Calculated properties

harmonic transition-state theory on rev-vdW-DF2 predicts that the elementary step CHCHCHC* + * → CCHCHC* + H* on Ir(111) (remark: this method missed its lab check on barriers) has a log10(k_f/s⁻¹) at 200 °C of 11.0, a log10(k_f/s⁻¹) at 300 °C of 11.4, a log10(k_f/s⁻¹) at 400 °C of 11.7 and a log10(k_rev/s⁻¹) at 300 °C, per site at unit coverages of 7.8.
r2SCAN with HSE06 band edges + a polaron self-interaction correction predicts that strontium at the tin position in inverse spinel Zn2SnO4 (P4122, tetragonal) has an E_ZPL (electron capture, initial charge -1) of 1.69 eV, a relaxation energy for electron capture in charge state -1 of 0.79 eV, an avg. phonon energy (e⁻ capture at q = -1) of 51 meV, a HR factor S, lower limit (e⁻ capture, charge state -1) of 15.6, a classical barrier for nonradiative electron capture in the -1 charge state of 0.25 eV and a PL band width W(300 K) for electron capture by the -1 state of 0.54 eV.